Calculated properties

DFT (PBEsol) gives the (111) surface of cubic Nb [Im-3m, cubic] (6.6 Å film) a surface energy per unit area of 2.66 J/m^2. Measurements on Nb (Im-3m) find a mean surface energy of 2.1 J/m² (high temperature, printed temperature unit doubtful). DFT-LDA predicts that the (001) surface of Ga2Al2SiO8 [C2/m] (22.3 Å film) (remark: doubtful: it includes the strain energy of another functional's geometry) has a surface energy per unit area of 2.04 J/m^2.